Compound & Symmetry & Case & Method & Remark & Surface energy per unit area [J/m²] & experiment \\
\hline
FeS(001) surface & Pnma & 8.4 Å film & MACE-MPA-0 (machine-learned potential) & - & 0.38 & - \\
rock-salt VC(001) surface & Fm$\bar{3}$m & 16.5 Å film & PET-OMat-S (machine-learned potential) & - & 1.00 & VC (Fm-3m): mean surface energy = 1.35 J/m² \\
guanajuatite (Bi$_2$Se$_3$) & - & (100) slab, 11.7 Å film & PET-OMAD-S (machine-learned potential) & - & 0.13 & - \\
NiAs-type SnCu(10$\bar{1}$0) surface & - & 14.1 Å film & LDA & - & 1.06 & - \\
Si3C & P3m1 & (11-20) surface, 5.1 Å film & PBEsol & - & 1.05 & - \\
ordered AlP$_{0.25}$As$_{0.75}$(010) surface & Cm & 6.0 Å film & MACE-MPA-0 (machine-learned potential) & - & 0.68 & - \\
W$_3$Ge$_2$Si$_4$(001) surface & C2/m & 13.5 Å film & rSCAN & doubtful: it includes the strain energy of another functional's geometry & 2.76 & - \\
zinc-blende GaP(110) surface & F$\bar{4}$3m & 3.8 Å film & WC & - & 0.69 & surface energy = 0.94 J/m² ((110) face, fracture energy, fracture experiments) \\
WMo$_2$(001) surface & Fmmm & 6.7 Å film & PBEsol & - & 3.24 & - \\
B2 NiMn(110) surface & Pm$\bar{3}$m & 10.1 Å film & MEAM (force field) & - & 1.18 & - \\
ordered Ga$_{0.5}$Al$_{0.5}$N(11$\bar{2}$0) surface & P3m1 & 7.9 Å film & SevenNet-l3i5 (machine-learned potential) & - & 1.90 & - \\
TiW(100) surface & Cmmm & 11.0 Å film & PBE & doubtful: it includes the strain energy of another functional's geometry & 2.65 & - \\
SrCo$_2$As$_2$(101) surface & I4/mmm & 3.7 Å film & r2SCAN & doubtful: it includes the strain energy of another functional's geometry & 1.09 & - \\
CuAl3 & P-3m1 & (10-10) surface, 9.6 Å film & PET-OMAD-S (machine-learned potential) & - & 0.77 & - \\
FeB-type TiSi(100) surface & Pnma & 12.9 Å film & PBE & doubtful: it includes the strain energy of another functional's geometry & 2.39 & - \\
ordered Hg$_{0.5}$Zn$_{0.5}$S(11$\bar{2}$0) surface & R3m & 5.9 Å film & r2SCAN & - & 0.35 & - \\
B1 PbSe(001) surface & - & 9.2 Å film & PBE & doubtful: it includes the strain energy of another functional's geometry & 0.21 & - \\
Sr$_2$N(11$\bar{2}$0) surface & R$\bar{3}$m & 9.5 Å film & PBEsol & - & 0.64 & - \\
β-NiAl(110) surface & - & 12.2 Å film & PBEsol & - & 1.83 & - \\
TaNbC2 & P-6m2 & (11-20) surface, 6.1 Å film & PET-OMat-S (machine-learned potential) & - & 2.27 & - \\
Ga2AlAsSb2 & P3m1 & (11-20) surface, 8.5 Å film & PBE & doubtful: it includes the strain energy of another functional's geometry & 0.48 & - \\
CuSe(110) surface & F$\bar{4}$3m & 5.7 Å film & PET-MAD-S 1.6 (machine-learned potential) & - & 0.53 & - \\
ordered Cd$_{0.5}$Zn$_{0.5}$Te(11$\bar{2}$0) surface & R3m & 6.8 Å film & PET-MAD-S 1.6 (machine-learned potential) & - & 0.32 & - \\
rutile VO$_2$(100) surface & - & 4.5 Å film & LDA & - & 1.24 & - \\